Relaxed structures from a DFT study of these cases:
- a Si vacancy with added 2 H near the interface of HfO2/SiO2 on Si(001)
- a Si vacancy near the interface of HfO2/SiO2 on Si(001)

They can include metastable forms and reference structures, such as a clean host or a free molecule. Learned potentials proposed many of the starting structures, and made any amorphous part.

A periodic cell (H6Hf33O130Si121, charge -1, net moment 1 μB), relaxed in r2SCAN:
290
Lattice="10.8885 0 0 0 10.8885 0 1.0762 -0.3654 37.9438" pbc="T T T"
O 2.859 2.733 0.109
O 8.324 8.109 0.164
Si 9.466 9.268 0.248
Si 4.038 3.858 0.272
Si 1.6 1.736 0.408
Si 2.01 7.051 0.364
Si 4.109 9.386 0.403
Si 7.206 6.972 0.485
Si 7.519 1.797 0.554
Si 9.189 3.579 0.59
Si 0.248 8.15 1.526
Si 2.836 0.053 1.599
Si 5.68 2.781 1.63
Si 8.491 0.019 1.7
Si 3.034 5.465 1.706
Si 5.64 8.197 1.73
Si 0.11 2.768 1.841
Si 8.314 5.385 1.783
Si 4.283 1.384 2.961
Si 9.791 6.796 2.983
Si 1.536 9.533 2.984
Si 7.042 9.574 3.035
Si 6.929 4.099 3.141
Si 1.568 4.162 3.06
Si 4.348 6.805 3.116
Si 9.792 1.294 3.18
Si 5.642 0.034 4.371
Si 2.941 2.744 4.363
Si 8.351 2.703 4.425
Si 0.22 5.495 4.43
Si 2.917 8.192 4.374
Si 8.413 8.166 4.358
Si 5.648 5.462 4.518
Si 0.266 10.836 4.482
Si 4.292 9.554 5.744
Si 1.621 1.375 5.77
Si 6.997 1.358 5.783
Si 4.253 4.087 5.801
Si 9.73 4.093 5.755
Si 7.063 6.828 5.784
Si 1.572 6.852 5.777
Si 9.747 9.495 5.789
Si 8.383 -0.012 7.12
Si 0.219 2.731 7.097
Si 5.644 2.731 7.129
Si 2.908 5.482 7.139
Si 5.668 8.192 7.101
Si 2.96 0.023 7.152
Si 8.396 5.45 7.154
Si 0.213 8.162 7.169
Si 4.324 1.383 8.519
Si 9.764 1.356 8.466
Si 1.531 4.122 8.474
Si 7.005 4.08 8.492
Si 4.297 6.846 8.476
Si 9.745 6.805 8.539
Si 1.582 9.536 8.504
Si 7.04 9.51 8.485
Si 5.704 -0.015 9.828
Si 8.389 2.699 9.817
Si 2.922 2.789 9.799
Si 5.655 5.486 9.823
Si 11.097 -0.014 9.862
Si 11.078 5.442 9.906
Si 2.958 8.205 9.88
Si 8.374 8.158 9.903
Si 1.621 1.378 11.124
Si 7.124 1.257 11.185
Si 9.66 4.075 11.225
Si 4.2 4.233 11.158
Si 1.554 6.854 11.224
Si 4.366 9.569 11.23
Si 6.996 6.78 11.255
Si 9.726 9.529 11.281
H 6.265 2.138 11.994
H 5.003 3.382 12.06
Si 11.074 2.657 12.438
Si 3.124 0.211 12.506
Si 2.924 5.564 12.606
Si 5.687 8.177 12.634
Si 11.111 8.188 12.617
Si 8.358 -0.056 12.712
Si 8.224 5.332 12.655
Si 1.554 4.029 13.721
Si 1.728 9.657 13.73
Si 9.79 1.345 13.942
Si 9.696 6.765 13.91
Si 4.521 1.475 14.041
Si 6.846 3.932 14.101
Si 4.27 6.909 14.055
Si 6.995 9.479 14.164
Si 2.698 2.511 15.072
Si 10.934 5.163 15.068
Si 0.594 0.213 15.155
Si 8.697 2.986 15.208
Si 3.298 8.778 15.223
Si 5.869 5.721 15.32
Si 5.096 10.423 15.279
Si 8.231 7.827 15.447
O 1.599 1.416 15.624
O 9.858 4.068 15.714
O 7.039 6.771 15.789
H 0.828 5.819 16.144
O 3.049 3.374 16.42
O 8.22 2.17 16.561
O 11.218 10.267 16.558
O 5.093 5.437 16.744
O 2.491 8.643 16.693
H 5.437 10.704 16.708
O 8.908 8.102 16.943
Si 1.289 9.368 17.522
O 6.474 3.564 17.898
Si 7.86 2.733 18.022
Si 2.591 3.4 17.959
O 10.032 5.93 18.003
O 1.065 3.985 18.111
Si 5.304 4.659 18.123
Si 9.784 7.522 18.18
O 11.216 8.271 18.235
O 2.684 1.911 18.572
O 9.21 3.496 18.555
Si 10.497 4.512 18.649
O 3.825 4.216 18.667
O 1.968 10.262 18.7
O 7.434 1.539 19.009
O 5.942 5.577 19.308
Si 2.071 0.769 19.509
O 9.003 7.753 19.629
O 0.57 1.292 19.891
O 6.667 10.086 19.994
O 10.724 4.776 20.229
Si 7.535 0.56 20.264
O 9.131 0.264 20.446
Si 6.373 5.191 20.814
O 2.929 0.596 20.873
Si 10.395 1.043 21.05
O 7.818 4.546 21.117
Si 9.191 7.996 21.219
Hf 5.994 8.805 21.303
O 5.276 4.156 21.453
O 6.361 6.664 21.524
O 10.349 8.965 21.607
O 7.088 1.21 21.669
O 3.246 5.767 21.671
Hf 9.716 4.476 21.818
O 10.031 2.424 21.904
O 4.142 8.242 21.905
O 9.32 6.59 22.087
O 7.844 8.569 22.051
O 2.834 3.154 22.177
Si 3.878 4.372 22.196
O 1.542 7.706 22.157
O 11.053 0.293 22.335
Si 3.005 7.192 22.377
O 5.393 10.278 22.579
Hf 3.136 1.042 22.777
Hf 0.685 9.245 23.126
O 11.283 4.822 23.154
Hf 7.573 6.635 23.326
O 2.58 9.966 23.294
Hf 6.571 0.852 23.541
O 4.892 1.959 23.584
O 1.586 1.82 23.744
O 6.46 5.01 23.829
Hf 10.429 1.55 23.948
O 3.831 4.605 23.857
O 8.403 1.99 24.018
O 8.851 4.874 23.962
O 3.334 7.21 24.054
O 5.872 7.615 24.053
Hf 4.434 9.195 24.122
Hf 1.836 3.834 24.176
Hf 10.42 6.043 24.73
O 11.453 7.838 24.665
O 10.623 10.612 24.733
O 8.716 7.459 24.788
O 6.213 10.148 24.897
Hf 7.499 3.613 25.014
Hf 5.032 5.928 24.988
O 3.712 0.34 25.067
O 10.99 3.076 25.262
O 1.367 5.487 25.472
O 6.571 1.675 25.551
Hf 4.532 2.203 25.716
O 2.708 3.017 25.905
O 5.58 4.015 25.941
Hf 2.147 7.323 26.009
O 3.707 8.776 26.031
O 6.689 6.278 26.332
O 3.749 6.027 26.512
O 8.595 9.776 26.525
O 9.778 6.002 26.608
Hf 6.811 -0.238 26.757
Hf 8.288 7.59 26.78
Hf 10.514 10.427 26.785
O 1.447 0.779 26.85
O 7.988 3.762 26.91
O 1.272 9.126 26.869
Hf 3.015 10.479 26.902
O 9.916 1.457 27.039
Hf 0.93 2.719 27.155
O 4.682 0.9 27.357
O 6.483 8.825 27.558
Hf 6.5 4.919 27.894
O 9.964 7.95 28.02
O 1.936 6.91 28.072
O 7.258 1.138 28.195
O 10.381 3.919 28.202
O 2.229 3.798 28.32
Hf 8.868 2.501 28.378
O 4.893 3.678 28.465
Hf 3.369 5.477 28.494
O 8.014 6.175 28.552
Hf 9.946 5.86 28.747
O 5.213 6.396 28.85
O 2.764 9.724 28.868
O 10.61 10.338 28.872
Hf 0.825 8.517 28.975
Hf 5.587 1.884 29.204
O 0.916 1.871 29.348
O 7.289 3.473 29.405
Hf 5.753 8.335 29.387
O 5.4 10.493 29.664
O 3.716 1.512 29.896
O 11.06 6.94 30.11
Hf 2.347 2.976 30.199
O 9.271 1.886 30.273
O 2.894 5.118 30.381
O 7.369 8.207 30.365
Hf 3.594 10.369 30.522
Hf 10.89 0.494 30.582
O 9.528 4.669 30.737
O 4.393 8.477 30.888
O 0.912 9.365 30.883
O 5.84 2.505 31.236
Hf 7.918 3.249 31.394
O 1.932 0.86 31.603
O 1.044 3.69 31.652
Si 7.7 8.405 31.934
Si 10.566 4.507 31.956
O 3.492 3.383 32.068
O 7.061 4.933 32.069
Hf 11.155 7.871 32.137
O 9.162 7.844 32.192
O 9.87 0.094 32.272
O 2.384 7.214 32.254
O 7.452 9.953 32.305
Si 4.82 2.599 32.511
Hf 2.503 5.186 32.46
O 7.796 1.707 32.62
O 11.225 5.817 32.619
O 3.196 9.838 32.697
O 6.491 7.592 32.753
Si 8.397 0.248 32.917
O 4.247 1.115 32.875
O 4.714 5.946 32.94
Si 2.732 0.476 32.992
Hf 4.044 7.954 32.957
O 9.746 3.595 33.058
Si 6.364 5.939 33.09
O 5.433 3.314 33.841
O 11.182 8.724 33.922
O 1.911 0.777 34.311
O 2.429 5.203 34.418
O 8.248 0.067 34.538
O 7.175 5.835 34.501
Si 9.969 3.44 34.722
O 3.401 7.621 34.809
O 11.496 2.883 35.054
O 8.771 2.512 35.241
O 9.244 7.467 35.225
O 3.474 2.54 35.31
O 9.626 4.916 35.27
Si 1.944 1.958 35.439
Si 5.102 2.798 35.372
Si 2.429 6.456 35.44
Si 10.74 8.141 35.355
O 6.186 1.567 35.514
Si 8.473 6.062 35.469
Si 7.799 1.241 35.556
O 11.807 6.979 35.713
O 5.432 3.812 36.604
O 10.799 9.226 36.59
O 1.856 1.27 36.9
O 2.859 5.892 36.899
O 8.156 0.78 37.048
O 7.854 5.995 36.966
H 5.833 9.59 37.132
H 10.746 3.632 37.2
O 4.104 7.886 37.86

A periodic cell (H6Hf33O130Si121, charge -1, net moment 1 μB), relaxed in r2SCAN:
290
Lattice="10.8885 0 0 0 10.8885 0 1.0762 -0.3654 37.9438" pbc="T T T"
O 2.858 2.728 0.095
O 8.323 8.109 0.152
Si 9.465 9.267 0.245
Si 4.037 3.853 0.267
Si 1.599 1.733 0.401
Si 2.008 7.047 0.362
Si 4.107 9.382 0.398
Si 7.206 6.972 0.479
Si 7.517 1.798 0.55
Si 9.188 3.577 0.583
Si 0.246 8.147 1.523
Si 2.833 0.049 1.593
Si 5.678 2.779 1.626
Si 8.488 0.019 1.694
Si 3.034 5.46 1.7
Si 5.638 8.195 1.724
Si 0.109 2.766 1.834
Si 8.316 5.385 1.776
Si 4.279 1.379 2.954
Si 9.791 6.795 2.981
Si 1.534 9.529 2.981
Si 7.039 9.574 3.03
Si 6.93 4.1 3.134
Si 1.568 4.157 3.055
Si 4.349 6.8 3.111
Si 9.789 1.294 3.174
Si 5.635 0.03 4.367
Si 2.938 2.737 4.359
Si 8.351 2.705 4.42
Si 0.222 5.491 4.425
Si 2.916 8.185 4.368
Si 8.41 8.168 4.353
Si 5.652 5.461 4.515
Si 0.26 10.836 4.476
Si 4.287 9.543 5.741
Si 1.612 1.371 5.768
Si 6.989 1.363 5.772
Si 4.259 4.078 5.79
Si 9.736 4.092 5.753
Si 1.575 6.844 5.775
Si 7.063 6.835 5.782
Si 9.74 9.499 5.786
Si 2.951 0.014 7.141
Si 8.37 -0.003 7.112
Si 0.216 2.728 7.106
Si 5.643 2.728 7.132
Si 2.917 5.468 7.129
Si 8.4 5.454 7.144
Si 5.663 8.19 7.109
Si 0.21 8.159 7.16
Si 4.308 1.367 8.505
Si 9.727 1.372 8.471
Si 1.563 4.1 8.476
Si 7.012 4.095 8.479
Si 4.311 6.81 8.478
Si 9.747 6.809 8.536
Si 1.572 9.53 8.5
Si 7.02 9.541 8.486
Si 11.063 -0.011 9.841
Si 8.326 2.694 9.843
Si 2.984 2.802 9.824
Si 5.715 0.042 9.854
Si 5.629 5.417 9.852
Si 11.108 5.436 9.878
Si 2.961 8.174 9.852
Si 8.36 8.182 9.876
Si 1.596 1.386 11.074
Si 9.687 4.069 11.182
Si 1.607 6.801 11.224
Si 6.982 6.8 11.21
Si 4.377 9.535 11.181
Si 6.886 1.496 11.269
Si 4.465 3.95 11.261
Si 9.671 9.57 11.279
Si 2.987 0.061 12.409
Si 11.074 2.651 12.431
Si 3.056 5.419 12.516
Si 8.38 5.486 12.566
Si 5.682 8.169 12.63
Si 11.105 8.181 12.582
Si 8.233 0.061 12.654
H 6.284 3.328 13.425
H 5.343 1.891 13.466
Si 1.579 4.036 13.679
Si 1.675 9.592 13.753
Si 9.768 1.325 13.912
Si 9.754 6.815 13.957
Si 4.248 6.853 14.009
Si 4.224 1.148 14.084
Si 6.995 9.51 14.139
Si 7.168 4.253 14.164
Si 2.605 2.502 15.083
Si 11.024 5.194 15.073
Si 0.544 0.179 15.156
Si 8.839 3.001 15.239
Si 3.246 8.664 15.222
Si 5.882 5.837 15.346
Si 5.058 10.243 15.339
Si 8.251 7.902 15.46
O 1.495 1.425 15.638
O 10.003 4.061 15.758
O 7.004 6.919 15.844
H 0.934 5.847 16.139
O 3.035 3.347 16.414
O 8.261 2.203 16.556
O 11.201 10.233 16.565
O 5.116 5.45 16.742
O 2.442 8.56 16.695
H 5.335 10.604 16.762
O 8.936 8.149 16.956
Si 1.283 9.345 17.53
O 6.491 3.569 17.884
Si 7.88 2.745 18.023
Si 2.596 3.4 17.962
O 10.037 5.946 17.986
O 1.08 4.004 18.122
Si 5.322 4.663 18.119
Si 9.784 7.536 18.196
O 11.213 8.283 18.294
O 2.688 1.916 18.581
O 9.223 3.514 18.561
O 3.842 4.215 18.646
Si 10.508 4.535 18.648
O 2.002 10.262 18.666
O 7.453 1.538 18.991
O 5.956 5.577 19.305
Si 2.078 0.757 19.501
O 8.984 7.745 19.636
O 0.569 1.261 19.873
O 6.666 10.092 19.987
O 10.727 4.807 20.226
Si 7.534 0.565 20.258
O 9.126 0.263 20.451
Si 6.382 5.192 20.815
O 2.93 0.584 20.867
Si 10.399 1.038 21.043
O 7.825 4.542 21.111
Si 9.189 7.998 21.224
Hf 5.997 8.808 21.299
O 5.28 4.158 21.446
O 6.37 6.666 21.521
O 10.353 8.964 21.598
O 7.077 1.224 21.654
O 3.249 5.766 21.664
Hf 9.723 4.478 21.815
O 10.045 2.427 21.887
O 4.147 8.24 21.893
O 9.321 6.593 22.09
O 1.546 7.706 22.148
O 7.846 8.576 22.055
O 2.84 3.151 22.166
Si 3.881 4.371 22.19
O 11.056 0.291 22.329
Si 3.009 7.192 22.369
O 5.395 10.28 22.573
Hf 3.141 1.039 22.772
O 11.288 4.822 23.149
Hf 0.689 9.243 23.121
Hf 7.576 6.638 23.329
O 2.583 9.964 23.287
Hf 6.575 0.855 23.532
O 4.896 1.96 23.578
O 1.591 1.819 23.736
O 3.834 4.604 23.85
O 6.464 5.01 23.822
Hf 10.434 1.549 23.944
O 8.409 1.99 24.003
O 8.855 4.873 23.957
O 3.339 7.211 24.046
O 5.874 7.617 24.05
Hf 4.437 9.197 24.119
Hf 1.841 3.833 24.172
Hf 10.423 6.042 24.728
O 11.458 7.837 24.658
O 10.627 10.612 24.726
O 8.722 7.461 24.787
O 6.218 10.15 24.889
Hf 7.502 3.613 25.008
Hf 5.035 5.926 24.983
O 3.715 0.339 25.059
O 10.995 3.074 25.255
O 6.577 1.676 25.541
O 1.372 5.486 25.467
Hf 4.536 2.202 25.712
O 2.713 3.016 25.899
O 5.583 4.014 25.932
Hf 2.151 7.322 26.005
O 3.711 8.776 26.026
O 6.694 6.276 26.324
O 3.753 6.026 26.505
O 8.598 9.776 26.52
O 9.784 6.002 26.605
Hf 6.814 -0.238 26.752
O 1.451 0.779 26.843
Hf 8.292 7.591 26.779
Hf 10.518 10.426 26.782
O 7.992 3.762 26.902
O 1.276 9.125 26.863
Hf 3.017 10.478 26.899
O 9.92 1.457 27.032
Hf 0.934 2.718 27.153
O 4.688 0.897 27.348
O 6.486 8.824 27.552
Hf 6.504 4.918 27.889
O 9.966 7.95 28.016
O 1.942 6.911 28.066
O 7.261 1.138 28.187
O 10.385 3.918 28.195
O 2.233 3.797 28.313
Hf 8.872 2.501 28.374
O 4.898 3.677 28.455
Hf 3.374 5.476 28.49
O 8.017 6.175 28.545
Hf 9.95 5.858 28.746
O 5.218 6.395 28.843
O 2.767 9.726 28.862
O 10.614 10.338 28.866
Hf 0.828 8.516 28.971
Hf 5.591 1.884 29.2
O 0.919 1.871 29.338
O 7.294 3.474 29.398
Hf 5.755 8.335 29.382
O 5.405 10.494 29.657
O 3.719 1.513 29.886
O 11.066 6.938 30.103
Hf 2.349 2.975 30.194
O 9.275 1.886 30.266
O 2.898 5.116 30.374
O 7.371 8.206 30.358
Hf 3.6 10.37 30.517
Hf 10.893 0.493 30.578
O 9.531 4.671 30.728
O 4.396 8.477 30.88
O 0.912 9.365 30.878
O 5.842 2.507 31.228
Hf 7.921 3.249 31.39
O 1.935 0.86 31.593
O 1.045 3.69 31.644
Si 10.568 4.507 31.949
Si 7.703 8.403 31.928
O 3.493 3.382 32.061
O 7.062 4.933 32.061
Hf 11.158 7.871 32.135
O 2.387 7.214 32.247
O 9.165 7.841 32.183
O 9.872 0.095 32.265
O 7.456 9.952 32.298
Si 4.822 2.599 32.505
Hf 2.506 5.186 32.457
O 7.797 1.705 32.609
O 11.228 5.817 32.612
O 6.493 7.591 32.745
O 3.196 9.838 32.688
Si 8.399 0.247 32.912
O 4.25 1.112 32.861
O 4.715 5.946 32.932
Si 2.734 0.476 32.984
O 9.744 3.595 33.048
Hf 4.045 7.954 32.954
Si 6.366 5.938 33.084
O 5.434 3.313 33.834
O 11.181 8.726 33.916
O 1.911 0.778 34.301
O 2.431 5.203 34.412
O 8.25 0.067 34.532
O 7.176 5.835 34.493
Si 9.969 3.44 34.716
O 3.402 7.62 34.802
O 11.496 2.883 35.041
O 8.769 2.512 35.229
O 9.244 7.468 35.215
O 3.474 2.539 35.297
O 9.626 4.917 35.259
Si 1.944 1.957 35.432
Si 5.102 2.797 35.367
Si 2.429 6.455 35.437
Si 10.739 8.143 35.352
O 6.185 1.565 35.503
Si 8.473 6.062 35.464
Si 7.799 1.241 35.55
O 11.807 6.979 35.702
O 5.432 3.809 36.597
O 10.799 9.226 36.584
O 1.854 1.269 36.89
O 2.856 5.889 36.894
O 8.156 0.782 37.041
O 7.854 5.994 36.959
H 5.83 9.586 37.126
H 10.741 3.626 37.191
O 4.104 7.88 37.852

A periodic cell (H6Hf33O130Si121, charge -2), relaxed in r2SCAN:
290
Lattice="10.8885 0 0 0 10.8885 0 1.0762 -0.3654 37.9438" pbc="T T T"
O 2.855 2.735 0.083
O 8.322 8.112 0.142
Si 9.463 9.271 0.249
Si 4.034 3.86 0.271
Si 1.6 1.737 0.406
Si 2.007 7.054 0.369
Si 4.106 9.386 0.404
Si 7.206 6.976 0.485
Si 7.515 1.802 0.558
Si 9.186 3.579 0.589
Si 0.245 8.153 1.529
Si 2.834 0.055 1.599
Si 5.676 2.788 1.627
Si 8.486 0.021 1.701
Si 3.031 5.466 1.708
Si 5.637 8.198 1.73
Si 0.11 2.77 1.839
Si 8.316 5.39 1.78
Si 4.28 1.389 2.958
Si 9.79 6.798 2.988
Si 1.535 9.536 2.987
Si 7.037 9.576 3.038
Si 6.928 4.105 3.137
Si 1.565 4.163 3.065
Si 4.347 6.806 3.12
Si 9.789 1.298 3.179
Si 5.633 0.038 4.371
Si 2.941 2.745 4.367
Si 8.348 2.709 4.424
Si 0.217 5.496 4.437
Si 2.916 8.195 4.38
Si 8.408 8.169 4.362
Si 5.649 5.463 4.522
Si 0.263 10.842 4.484
Si 1.619 1.379 5.774
Si 6.989 1.367 5.779
Si 4.256 4.086 5.806
Si 9.725 4.096 5.764
Si 1.575 6.849 5.785
Si 7.057 6.837 5.792
Si 9.743 9.499 5.79
Si 4.288 9.56 5.751
Si 8.373 -0.004 7.114
Si 0.228 2.743 7.104
Si 5.644 2.73 7.143
Si 2.916 5.48 7.147
Si 5.654 8.192 7.112
Si 2.958 0.032 7.162
Si 8.385 5.452 7.164
Si 0.212 8.165 7.169
Si 4.308 1.399 8.538
Si 9.759 1.362 8.453
Si 1.568 4.103 8.492
Si 6.986 4.098 8.511
Si 4.314 6.82 8.498
Si 9.744 6.808 8.541
Si 1.58 9.536 8.508
Si 7.027 9.527 8.485
Si 5.692 -0.001 9.84
Si 8.384 2.704 9.805
Si 11.082 -0.007 9.852
Si 2.992 2.843 9.869
Si 5.579 5.405 9.892
Si 11.107 5.448 9.888
Si 2.958 8.187 9.873
Si 8.359 8.169 9.889
Si 1.616 1.388 11.085
Si 7.101 1.298 11.192
Si 9.695 4.071 11.191
Si 1.581 6.832 11.242
Si 6.963 6.789 11.211
Si 4.348 9.558 11.224
Si 9.708 9.538 11.28
Si 4.41 4 11.369
H 6.223 2.232 11.928
Si 11.094 2.662 12.433
Si 3.04 0.159 12.478
Si 2.997 5.48 12.533
Si 8.327 5.438 12.566
Si 5.682 8.175 12.633
Si 11.107 8.183 12.61
Si 8.329 -0.032 12.706
H 6.151 3.115 13.673
Si 1.593 4.026 13.708
Si 1.696 9.626 13.738
Si 9.802 1.337 13.923
Si 4.433 1.421 13.89
Si 9.723 6.784 13.937
Si 4.238 6.883 14.021
Si 7.106 4.181 14.151
Si 6.973 9.509 14.163
Si 2.685 2.438 15.036
Si 11.008 5.18 15.066
Si 0.581 0.196 15.164
Si 8.823 3.005 15.232
Si 3.289 8.744 15.207
Si 5.029 10.429 15.225
Si 5.871 5.814 15.326
Si 8.233 7.878 15.446
O 1.528 1.432 15.665
O 9.983 4.06 15.776
O 7.002 6.881 15.843
H 0.897 5.864 16.13
O 3.087 3.307 16.389
O 8.26 2.189 16.553
O 11.207 10.245 16.574
H 5.346 -0.142 16.655
O 5.112 5.433 16.735
O 2.486 8.615 16.692
O 8.935 8.12 16.946
Si 1.296 9.349 17.517
Si 2.614 3.37 17.916
O 6.5 3.562 17.906
Si 7.886 2.732 18.014
O 10.045 5.925 17.996
O 1.094 3.976 18.094
Si 5.317 4.648 18.105
Si 9.8 7.519 18.172
O 11.233 8.259 18.262
O 2.698 1.898 18.573
O 9.232 3.49 18.567
O 3.842 4.192 18.639
Si 10.526 4.504 18.621
O 1.98 10.244 18.701
O 7.465 1.526 18.991
O 5.94 5.568 19.303
Si 2.079 0.754 19.495
O 9.011 7.738 19.627
O 0.577 1.278 19.881
O 6.678 10.081 19.988
O 10.749 4.769 20.21
Si 7.545 0.557 20.253
O 9.136 0.252 20.46
Si 6.377 5.179 20.802
O 2.931 0.588 20.87
Si 10.407 1.036 21.042
O 7.825 4.544 21.113
Si 9.199 7.985 21.212
Hf 6.002 8.792 21.284
O 5.282 4.144 21.45
O 6.361 6.651 21.52
O 10.349 8.959 21.613
O 7.085 1.214 21.652
O 3.253 5.76 21.668
Hf 9.734 4.472 21.789
O 10.043 2.419 21.897
O 4.15 8.236 21.904
O 7.847 8.552 22.042
O 9.334 6.581 22.085
O 2.835 3.15 22.172
Si 3.884 4.363 22.189
O 1.549 7.7 22.152
O 11.069 0.289 22.329
Si 3.011 7.186 22.371
O 5.415 10.26 22.567
Hf 3.136 1.036 22.767
O 11.287 4.814 23.145
Hf 0.693 9.241 23.121
Hf 7.578 6.619 23.313
O 2.589 9.959 23.288
Hf 6.579 0.845 23.524
O 4.899 1.948 23.568
O 1.59 1.816 23.743
O 6.463 4.998 23.826
Hf 10.434 1.547 23.938
O 3.838 4.594 23.852
O 8.409 1.981 24.007
O 8.854 4.865 23.959
O 3.339 7.201 24.048
O 5.878 7.602 24.049
Hf 4.444 9.187 24.111
Hf 1.841 3.829 24.169
Hf 10.422 6.038 24.718
O 11.456 7.835 24.659
O 10.629 10.609 24.726
O 8.717 7.452 24.778
O 6.215 10.142 24.89
Hf 7.504 3.605 25.006
Hf 5.036 5.921 24.984
O 3.716 0.336 25.061
O 10.992 3.072 25.256
O 6.574 1.67 25.539
O 1.37 5.484 25.462
Hf 4.532 2.198 25.698
O 2.71 3.016 25.903
O 5.585 4.01 25.941
Hf 2.151 7.319 26.003
O 3.711 8.77 26.022
O 6.691 6.276 26.328
O 3.752 6.022 26.506
O 8.598 9.774 26.515
O 9.784 6.002 26.599
Hf 6.811 -0.238 26.747
O 1.452 0.776 26.846
Hf 8.292 7.589 26.769
Hf 10.518 10.423 26.779
O 7.992 3.76 26.903
O 1.277 9.123 26.863
Hf 3.022 10.476 26.893
O 9.921 1.453 27.034
Hf 0.935 2.716 27.149
O 4.691 0.903 27.349
O 6.49 8.823 27.552
Hf 6.504 4.917 27.887
O 9.968 7.951 28.01
O 1.94 6.908 28.065
O 7.262 1.138 28.187
O 10.385 3.918 28.194
O 2.23 3.798 28.315
Hf 8.872 2.499 28.371
O 4.893 3.69 28.471
Hf 3.377 5.474 28.491
O 8.02 6.173 28.544
Hf 9.952 5.859 28.737
O 5.218 6.4 28.844
O 2.768 9.723 28.863
O 10.614 10.337 28.866
Hf 0.829 8.515 28.969
Hf 5.589 1.885 29.192
O 0.918 1.871 29.341
O 7.293 3.472 29.397
Hf 5.756 8.337 29.379
O 5.404 10.497 29.657
O 3.717 1.513 29.884
O 11.062 6.939 30.101
Hf 2.349 2.977 30.193
O 9.274 1.885 30.265
O 2.893 5.119 30.375
O 7.371 8.208 30.358
Hf 3.599 10.371 30.516
Hf 10.893 0.493 30.576
O 9.531 4.669 30.728
O 4.397 8.479 30.881
O 0.912 9.364 30.878
O 5.841 2.508 31.227
Hf 7.92 3.249 31.387
O 1.935 0.858 31.593
O 1.045 3.688 31.646
Si 10.567 4.505 31.949
Si 7.703 8.404 31.927
O 3.494 3.383 32.06
O 7.062 4.934 32.059
Hf 11.158 7.871 32.136
O 2.386 7.214 32.247
O 9.165 7.841 32.181
O 9.871 0.096 32.265
O 7.457 9.952 32.3
Si 4.823 2.6 32.504
Hf 2.504 5.185 32.458
O 7.796 1.705 32.606
O 11.228 5.816 32.61
O 6.494 7.592 32.745
O 3.196 9.838 32.689
Si 8.399 0.249 32.913
O 4.25 1.112 32.859
O 4.717 5.947 32.931
Si 2.734 0.476 32.985
O 9.744 3.596 33.049
Hf 4.045 7.954 32.953
Si 6.367 5.938 33.085
O 5.434 3.313 33.833
O 11.178 8.728 33.914
O 1.91 0.778 34.301
O 2.433 5.207 34.412
O 8.248 0.07 34.532
O 7.177 5.835 34.493
Si 9.969 3.441 34.718
O 3.402 7.622 34.8
O 11.497 2.884 35.038
O 8.767 2.514 35.225
O 9.243 7.469 35.21
O 3.473 2.541 35.29
O 9.627 4.919 35.258
Si 1.944 1.957 35.434
Si 5.101 2.8 35.37
Si 2.43 6.459 35.44
Si 10.738 8.146 35.353
O 6.184 1.567 35.501
Si 8.473 6.064 35.468
Si 7.798 1.243 35.555
O 11.806 6.981 35.693
O 5.43 3.815 36.595
O 10.8 9.228 36.583
O 1.855 1.27 36.89
O 2.855 5.896 36.896
O 8.158 0.785 37.043
O 7.854 5.998 36.959
H 5.829 9.588 37.13
H 10.734 3.621 37.191
O 4.103 7.885 37.851
